Calculated properties

[DFT-PBE] (101̄0)-oriented hcp zinc surface, 13.8 Å slab: avg. NN distance rNN = 2.656 Å, film thickness (nucleus to nucleus) = 12.04 Å, shortest nearest-neighbor distance = 2.656 Å
[rev-vdW-DF2] orthorhombic CrAlO₂Cl₂ (Pmm2), ultrathin sheet, 1-layer slab: avg. NN distance rNN = 2.063 Å, geometric thickness (center to center of the outermost atoms) = 5.057 Å, a = 3.156 Å, length of lattice vector b = 3.770 Å